formula & symmetry & case & functional & electron work function [eV] \\
\hline
Sm$_2$PbTe & I4$_1$/amd & (101) facet & r²SCAN+rVV10 & 3.50 \\
Sr3Hg2 & P4/mbm & (111) surface & r²SCAN & 2.90 \\
ZrTi$_2$Sb & Cmcm & (101) facet & GGA-PBEsol & 3.59 \\
Fe$_7$Ni$_5$ & Cmmm & (061) facet & r²SCAN & 4.83 \\
Pd5Si & C2/m & (110) surface & r²SCAN & 4.98 \\
Sc$_3$Fe$_7$B$_2$ & R$\bar{3}$m & (0001) facet & r²SCAN & 3.08 \\
V$_6$Mo$_5$Fe & Immm & (100) facet & r²SCAN & 4.60 \\
Sc$_2$AgTl & Fm$\bar{3}$m & (111) facet & r²SCAN+rVV10 & 3.42 \\